First-principles data

When (tert-butylimido)tris(dimethylamido)tantalum adsorbed on amorphous SiO2 with 4.1 OH/nm² (1.45 nm² cell) is calculated with rev-vdW-DF2//r2SCAN+rVV10 (remark: not checked against measurements; one patch of a glass that a learned potential made; the slab has a lower form), the molecular adsorption energy (negative if bound) is -1.31 eV.
We ran PBE0-D3(BJ)//ωB97X-D3(BJ) on gaseous Al(GeH3)Cl2 (name: dichloro(germyl)aluminium) (remark: not checked against measurements) and found that its vertical ionization energy is 10.17 eV, its adiabatic ionization energy is 9.29 eV, its vertical electron affinity is 0.35 eV, its adiabatic electron affinity is 1.37 eV and its anion vertical detachment energy is 2.33 eV.
We ran LDA on rescaled PBEsol geometries on the ledge along [0001] on the (10-10)-oriented surface of hexagonal Ru (ruthenium) (P6_3/mmc, no. 194) (unreconstructed, terrace ending in a close pair of planes, one layer high, from the vicinal (6-1-50) surface with terraces 14.8 Å wide, lowest-energy edge termination in PBEsol, whose least coordinated atom is Ru with 7 neighbours) (remark: the same calculation in r2SCAN+rVV10 missed its lab check) and found that its step formation energy per period is 1130 meV and its step formation energy per length is 267.7 meV/Å.
When O vacancy with added S near the amorphous SiO2/amorphous InGaZnO4 interface (model 2) (0.5 Å into the amorphous InGaZnO4 from interface 2) is calculated with TASK (remark: one site in one model; one charge is only metastable; the glass itself may hold the carrier; the same calculation in HSE06 missed its lab check), the transition level above valence band of amorphous InGaZnO4 (+1/0) is -0.31 eV.
When O on the C site (O_{C}) in 4H-silicon carbide (4H polytype, charge +2, C3v symmetry) is calculated with PBEsol at r2SCAN's lattice, the mean distance from O to 4 Si neighbours (for the defect's O) is 2.002 Å.
We ran r2SCAN on r2SCAN+rVV10 geometries on an O atom (in C3H7O; bonded to C, and to Al of the surface) of reacted iPrOH (split into C3H7O (on Al) and H (on N)) on clean AlN(10-10) (coverage 1.08 per nm²) (remark: other products may be lower) and found that its Bader charge of O (ground state) is -1.41 e, its Bader charge of O (with the core hole, counting its charge) is -0.79 e and its adsorbate's gain of Bader electrons with the core hole (which overstates the charge transfer) is 0.15.
When the gas-phase DI channel e⁻ + C2F5 → 2e⁻ + CF3CF⁺ + F (parent molecule: pentafluoroethyl radical) is calculated with B2GP-PLYP-D3(BJ)//ωB97X-D3(BJ) (remark: not checked against measurements), the thermochemical threshold energy at 0 K is 15.13 eV.
We ran r2SCAN with semicore states on an In atom (bonded to 6 O at 2.09 to 2.25 Å) in In2O3 in the amorphous phase (defect-free, quenched sample 3) (remark: such values missed their lab check, which had only other elements; a learned potential made the glass; the sign means little, as η is near 1) and found that its quadrupole coupling C_Q of ¹¹⁵In is 242 MHz.
We ran transition-state theory on r2SCAN+rVV10 (no better than guessing on published processes) on the initial uptake of (cyclopentadienyl)trimethoxohafnium after the inhibitor bis(dimethylamino)dimethylsilane (100 Pa; a full layer wherever it stays) on bare Cu(111) versus amorphous SiO2 with 4.1 OH per nm² (precursor at 10 Pa) (remark: this method missed its lab check on sticking probabilities; first steps on ideal surfaces, not a film's selectivity; one patch of a glass that a learned potential made; the limits are for a further step that takes 1 s or no time; the slab has a lower form; this approach missed its lab check on selectivity; uptake on SiO2 is rough) and found that its lower limit of log10 of the uptake rate on Cu(111) over that on SiO2 (150 °C) is 7.2, its lower limit of log10 of the uptake rate on Cu(111) over that on SiO2 (250 °C) is 3.9, its lower limit of log10 of the uptake rate on Cu(111) over that on SiO2 (350 °C) is 2.7, its upper limit of log10 of the uptake rate on Cu(111) over that on SiO2 (150 °C) is 8.7, its upper limit of log10 of the uptake rate on Cu(111) over that on SiO2 (250 °C) is 7.8 and its upper limit of log10 of the uptake rate on Cu(111) over that on SiO2 (350 °C) is 6.9.
We ran ωB97X-D3(BJ) on gaseous Zn(nBu)⁻ (singlet, anion of: butylzinc) and found that its zero-point energy is 3.254 eV.
When an ordered monolayer of the alcohol C12H26O (R-OH → RO* + H*, R = dodecyl, H* on a surface anion) on clean Cu2O(111) surface (4.84 molecules per nm², 3 per cell) is calculated with rev-vdW-DF2 (remark: a non-stoichiometric surface may be more stable; not every molecule is bonded to the surface; protons moved, so the layer isn't quite the equation's product; includes a rearrangement of the surface), the number of gauche bonds in the tails is 0 per cell, the mean number of bonds to the surface is 0.67 per molecule and the mean bond length from the molecule's O to the surface's Cu is 1.95 Å.
We ran HSE06-D3(BJ)//r2SCAN+rVV10 on the etch step (*Si)Si(OH)3 + HF(g) → *SiH + SiF(OH)3(g) (HF breaking the last Si-Si back bond; once the site has reacted with 2 H2O) on Si(100)-(2×1):H with one H on each dimer atom (1.18 nm² cell) (remark: r2SCAN+rVV10 missed its lab check on barriers) and found that its activation barrier (from the adsorbed state) is 1.69 eV, its transition-state energy (relative to the separated reactants) is 1.25 eV and its reverse barrier (from the adsorbed products) is 3.02 eV.
When a Ga atom (bonded to 4 O; 3.37 Å from the defect) at an O vacancy holding one H (charge -1; as H on metal; the missing O was bonded to 1 In and 2 Ga; nearest metals Ga at 2.0 Å, In at 2.1 Å, Ga at 2.2 Å, Ga at 2.6 Å and Ga at 3.4 Å) in non-crystalline In–Ga–Zn oxide with [In]:[Ga]:[Zn] = 2:3:1 is calculated with r2SCAN (remark: not checked against measurements; a learned potential made the glass; it may ionize in a larger cell; metals trap two of the electrons, and in HSE06 such forms are almost never as stable as charge +1; without the cell's charged background, about 0.2 eV higher per unit of positive charge; with the core hole its sign may differ), the initial-state Ga 1s binding-energy shift (relative to its element's mean in the defect-free film) is -0.23 eV and the initial-state Ga 1s binding-energy shift (relative to the same atom without the defect) is 0.01 eV.
When an O atom (bonded to 2 Ga and 1 Zn at 1.83 to 1.98 Å) in amorphous gallium zinc oxide with an atomic Ga:Zn ratio of 5:1 (defect-free, quenched sample 1) is calculated with HSE06 on r2SCAN geometries (remark: such values missed their lab check; a learned potential made the glass), the quadrupole coupling C_Q of ¹⁷O is 4.78 MHz.
When the oxidation of the Ge–H bond in GeF3-H by peracetic acid in aqueous solution (3 further explicit waters, etchant at 1 mol/L, multistep oxidation) is calculated with LC-ωPBE-D3(BJ)/SMD//B3LYP-D4 (remark: this method missed its lab check), the Gibbs energy of the reactant complex relative to the separated reactants (25 °C) is 33.2 kJ/mol, the Gibbs energy of the first intermediate relative to the separated reactants (adduct, 25 °C) is 14.9 kJ/mol, the Gibbs energy of the second transition state relative to the separated reactants (Ge-O forms, 25 °C) is 34.4 kJ/mol, the Gibbs energy of the second intermediate relative to the separated reactants (adduct, 25 °C) is 24.0 kJ/mol, the Gibbs energy of the third transition state relative to the separated reactants (Ge-O forms, H-O forms, Ge-H breaks, O-O breaks and 2 H transfers, 25 °C) is 130.0 kJ/mol and the Gibbs energy of the product complex relative to the separated reactants (25 °C) is -389.9 kJ/mol.
We ran optB88-vdW//rev-vdW-DF2 on the reaction Ir(Me-amd)(CO)2* → Ir(Me-amd)(CO)* + CO* on Si-terminated IrSi(011) (axes b < a < c) (Me-amd: N,N'-dimethylacetamidinate) (remark: this method puts whole depositions too far uphill) and found that its reaction energy (each species adsorbed separately) is -0.36 eV.
We ran RPBE//rev-vdW-DF2 on COH adsorbate on PtSi(011) with Si termination, indexed with axes b < a < c (remark: the same calculation in rev-vdW-DF2 missed its lab check; the surface itself rearranges) and found that its formation energy (against CH4(g), H2O(g) and H2(g)) is 3.06 eV.
We ran r2SCAN on an O atom (bonded to 3 Zn; 2.55 Å from the defect) at an O vacancy (charge 0; the missing O was bonded to 1 Ga and 3 Zn; nearest metals Zn at 1.5 Å, Ga at 1.7 Å, Zn at 2.0 Å, Zn at 3.1 Å and Zn at 3.2 Å) in amorphous gallium zinc oxide with an atomic Ga:Zn ratio of 1:2 (remark: such values missed their lab check; a learned potential made the glass) and found that its quadrupole coupling C_Q of ¹⁷O is 5.12 MHz and its field-gradient asymmetry η is 0.42.
We ran rev-vdW-DF2 on the reaction SiBr2Cl2* → SiBr2Cl* + Cl* on Si/Ti-terminated C54-TiSi2(131) (axes a < b < c) (remark: not checked against measurements) and found that its reaction energy (each species adsorbed separately) is -2.77 eV.
When the gas-phase reaction Cr(PF3)6 → Cr(PF3)5 + PF3 is calculated with a collision-limit estimate on PBE0-D3(BJ) (remark: not checked against measurements), the log10 of an upper bound on the high-pressure rate constant in s⁻¹ (200 °C) is -0.6, the log10 of an upper bound on the high-pressure rate constant in s⁻¹ (300 °C) is 3.3 and the log10 of an upper bound on the high-pressure rate constant in s⁻¹ (400 °C) is 6.0.
We ran ωB97X-D3(BJ) on gaseous Mn(MeCp)(CO)2 (name: dicarbonyl(methylcyclopentadienyl)manganese) (remark: a ground state's spin is unsure) and found that its zero-point energy is 3.526 eV.
We ran HSE06 on r2SCAN+rVV10 geometries on a 3-layer stack of InSe in AbbA BaaB AbbA stacking (sites lettered from the bottom, anions in capitals) (remark: not checked against measurements) and found that its calculated band gap is 1.66 eV.
We ran r2SCAN-D4//ωB97X-D3(BJ) on the gas-phase dissociative electron attachment e⁻ + Se(NH2)(NEtMe) → Se(NEtMe) + NH2⁻ (remark: not checked against measurements) and found that its thermochemical threshold energy at 0 K is 1.46 eV.
We ran CCSD(T)//ωB97X-D3(BJ) on the gas-phase dissociative ionization e⁻ + CH3CHFCH3 → iPr⁺ + F + 2 e⁻ (parent molecule: 2-fluoropropane) and found that its thermochemical threshold energy at 0 K is 12.30 eV.